{"formula": "orthorhombic Sr₃MgIn", "sg": "Cmcm, No. 63", "case": "(001) facet, film thickness 11.5 Å", "xc": "r²SCAN", "mean nearest-neighbour distance [Å]": 3.430, "extent of the slab's atomic coordinates along the surface normal [Å]": 9.059, "min. internuclear distance [Å]": 3.380}
{"formula": "CsAgO", "sg": "I4/mmm", "case": "neutral Ag vacancy, 36-atom cell", "xc": "r²SCAN", "mean radial displacement of the defect's first coordination shell (positive outward) [Å]": 0.375, "maximum change in position of a host atom [Å]": 0.375}
{"formula": "Hf9TaNb2O3", "sg": "P-3m1", "xc": "LAK", "average DOS within approximately ±0.4 eV of the Fermi level [states/eV per atom]": 0.490}
{"formula": "cubic Mn₃Ir", "sg": "Pm3̄m, No. 221", "xc": "GGA-PBEsol", "remark": "doubtful", "⟨v_F⟩ [10⁵ m/s]": 3.328}
{"formula": "SrSc2O4", "sg": "Fd-3m", "case": "neutral Sc vacancy, 56-atom cell", "xc": "GGA-PBEsol", "remark": "doubtful: the moment doesn't fit the electron count, so bands are partly filled on this k-mesh", "total spin magnetic moment of the cell [μ_B]": 2.383, "largest local magnetic moment (spin contribution) [μ_B]": 0.170}
{"formula": "trigonal Cd₃ZnS₂Te₂", "sg": "P3m1, No. 156", "case": "neutral zinc-site vacancy (VZn), periodic cell with 32 atoms", "xc": "AM05", "theoretical energy gap between occupied and unoccupied states [eV]": 0.000}
{"formula": "Ga2SeS", "sg": "P-6m2", "case": "Ge substituting for Ga (site 2 of 4), 1 in 24", "xc": "r2SCAN+rVV10", "remark": "doubtful", "theoretical widest gap in the density of states around E_F [eV]": 0.768}
{"formula": "CdSnO2", "sg": "Pmm2", "case": "neutral Cd-on-Sn antisite (site 1 of 2), 24-atom cell", "xc": "HSE06+D3(BJ)", "remark": "doubtful: a label or description may not fit the structure that was computed", "theoretical energy gap between occupied and unoccupied states [eV]": 0.769}
{"formula": "monoclinic NbMo₃S₆Se₂", "sg": "Pm, No. 6", "case": "substitutional arsenic on the selenium site (AsSe) (next to 1 Mo and 2 Nb), 1/4 substitution", "xc": "r²SCAN", "average DOS within approximately ±0.4 eV of the Fermi level [states/eV per atom]": 0.289}
{"formula": "monoclinic PtSbAs", "sg": "P2₁/c, No. 14", "case": "(010) facet, film thickness 9.4 Å", "xc": "GGA-PBEsol", "work function φ [eV]": 4.83}
{"formula": "monoclinic Ta₄CoIr₃Ge₄", "sg": "Pm, No. 6", "xc": "PET-OMat-S (machine-learned potential)", "bulk modulus B [GPa]": 224}
{"formula": "monoclinic Ba₂Pt₂In", "sg": "C2/c, No. 15", "case": "(010) facet, film thickness 6.2 Å", "xc": "PET-MAD-S 1.6 (machine-learned potential)", "surface formation energy [J m-2]": 0.78}
{"formula": "rhombohedral BaSrOsRhO₆", "sg": "R3, No. 146", "xc": "MACE-MPA-0 (machine-learned potential)", "highest Γ-point phonon frequency of the simulation cell [cm^-1]": 548.2, "ΔE_mix vs. R3̄ Sr₂OsRhO₆ and R3̄ Ba₂OsRhO₆ [meV per atom]": 11.57}
{"formula": "monoclinic La₆GeSe₅", "sg": "C2/m, No. 12", "xc": "GGA-PBEsol", "average DOS within approximately ±0.4 eV of the Fermi level [states/eV per atom]": 0.509}
{"formula": "monoclinic Ir₄Rh₂Co₂Al₇Ga", "sg": "Cm, No. 8", "case": "middle pair", "xc": "HSE", "remark": "doubtful: it includes the strain energy of another functional's geometry", "E(pair) − E(isolated defects) [eV]": 0.001}
{"formula": "orthorhombic Fe₃B₄", "sg": "Immm, No. 71", "case": "substitutional gallium on the boron site (GaB) (9-fold site), 1/20 substitution", "xc": "HSE", "remark": "doubtful", "ΔE_sub [eV]": 2.50}
{"formula": "monoclinic K₂CdCl₄", "sg": "C2/m, No. 12", "case": "(100) facet, film thickness 22.9 Å", "xc": "GGA-PBEsol", "CBM depth below vacuum [eV]": 2.42}
{"formula": "cubic HfRh₂Zn", "sg": "Fm3̄m, No. 225", "case": "neutral hydrogen at an interstitial site (Hᵢ), periodic cell with 32 atoms", "xc": "HSE", "average DOS within approximately ±0.4 eV of the Fermi level [states/eV per atom]": 0.226}
{"formula": "K2MgGeS4", "sg": "I-42m", "xc": "mBEEF", "remark": "doubtful: it includes the strain energy of another functional's geometry", "E_form [eV atom⁻¹]": -1.21}
{"formula": "orthorhombic SrMgH₄", "sg": "Cmc2₁, No. 36", "case": "(010) facet, film thickness 19.9 Å", "xc": "HSE", "surface formation energy [J m-2]": 0.33}
{"formula": "hexagonal AuInSn", "sg": "P6₃mc, No. 186", "case": "neutral tin-site vacancy (VSn), 24-atom simulation cell, with respect to the elemental phases", "xc": "HSE", "remark": "doubtful: it includes the strain energy of another functional's geometry", "defect formation energy [eV]": 0.76}
{"formula": "hexagonal Nb₃SnS₆", "sg": "P6₃22, No. 182", "case": "substitutional tantalum on the niobium site (TaNb) (site 2 of 2), 1/12 substitution", "xc": "r2SCAN+SOC", "remark": "doubtful: it includes the strain energy of another functional's geometry", "ΔE_sub [eV]": 0.16}
{"formula": "cubic NbSi₂₆C₂₇", "sg": "F4̄3m, No. 216", "xc": "DFT-LDA", "theoretical widest gap in the density of states around E_F [eV]": 1.349, "theoretical energy gap between occupied and unoccupied states [eV]": 0.000}
{"formula": "trigonal RbKCd₂As₂", "sg": "P3̄m1, No. 164", "case": "(112̄0) facet, film thickness 4.5 Å", "xc": "r2SCAN+SOC", "remark": "doubtful: it includes the strain energy of another functional's geometry", "surface formation energy [J m-2]": 0.40}